DFT results

Bi2CaCdK2 (space group #72) by r2SCAN shifted to the HSE06 gap with spin–orbit coupling → theoretical absorption onset relative to the band gap 0.17 eV, absorption threshold for vertical transitions at α = 10 μm⁻¹ 1.48 eV, direct optical absorption coefficient α at λ = 589 nm 24 per μm, photovoltaic efficiency limit of a 0.5 μm film from direct optical transitions 16.8 %
AgK2S4V (space group #70) by r2SCAN+rVV10 shifted to the HSE06 gap → theoretical absorption onset relative to the band gap 0.12 eV, absorption threshold for vertical transitions at α = 10 μm⁻¹ 2.71 eV, direct optical absorption coefficient α at λ = 589 nm 0.00 per μm, photovoltaic efficiency limit of a 0.5 μm film from direct optical transitions 12.9 %
HgC12N6H8Br2 (space group #2) by r2SCAN+rVV10 shifted to the HSE06 gap → theoretical absorption onset relative to the band gap 0.04 eV, absorption threshold for vertical transitions at α = 10 μm⁻¹ 3.82 eV, direct optical absorption coefficient α at λ = 589 nm 0.00 per μm, photovoltaic efficiency limit of a 0.5 μm film from direct optical transitions 9.8 %
Rb2SmHoSe4 (space group P2/m) by r2SCAN+rVV10 shifted to the HSE06 gap (remark: 4f levels left out) → theoretical absorption onset relative to the band gap 0.67 eV, absorption threshold for vertical transitions at α = 10 μm⁻¹ 3.46 eV, direct optical absorption coefficient α at λ = 589 nm 0.00 per μm, photovoltaic efficiency limit of a 0.5 μm film from direct optical transitions 2.2 %
PmAcS3 (space group Pnma) by r2SCAN+rVV10 shifted to the HSE06 gap (remark: 4f levels left out) → theoretical absorption onset relative to the band gap 0.84 eV, absorption threshold for vertical transitions at α = 10 μm⁻¹ 3.32 eV, direct optical absorption coefficient α at λ = 589 nm 0.010 per μm, photovoltaic efficiency limit of a 0.5 μm film from direct optical transitions 8.6 %
CeDy3K3S8 (space group #166) by r2SCAN+rVV10 shifted to the HSE06 gap (remark: 4f levels left out) → theoretical absorption onset relative to the band gap 0.33 eV, absorption threshold for vertical transitions at α = 10 μm⁻¹ 3.17 eV, direct optical absorption coefficient α at λ = 589 nm 0.00 per μm, photovoltaic efficiency limit of a 0.5 μm film from direct optical transitions 6.6 %
Br9CeCs3Na2 (space group #164) by r2SCAN+rVV10 shifted to the HSE06 gap → theoretical absorption onset relative to the band gap 0.19 eV, absorption threshold for vertical transitions at α = 10 μm⁻¹ 2.25 eV, direct optical absorption coefficient α at λ = 589 nm 1.5 per μm, photovoltaic efficiency limit of a 0.5 μm film from direct optical transitions 24.0 %
Cs2MnNp2Se6 (space group C2/m) by r2SCAN+rVV10 shifted to the HSE06 gap → theoretical absorption onset relative to the band gap 0.03 eV, absorption threshold for vertical transitions at α = 10 μm⁻¹ 2.00 eV, direct optical absorption coefficient α at λ = 589 nm 2.9 per μm, photovoltaic efficiency limit of a 0.5 μm film from direct optical transitions 24.6 %